First-principles data

At the harmonic transition-state theory on r²SCAN+rVV10//rev-vdW-DF2 level, the reaction SiH3Cl* → SiH2Cl* + H* on Si-terminated MnP-type RhSi(011) (axes b < a < c) precovered with 4.4 PF3 per nm² (1.58 nm² cell) (remark: the same calculation in rev-vdW-DF2 missed its lab check on clean surfaces' barriers; any barrier to entering the layer is left out) shows a log₁₀ of the reaction probability per gas-surface collision at 300 °C, without blocking by the layer of -1.2.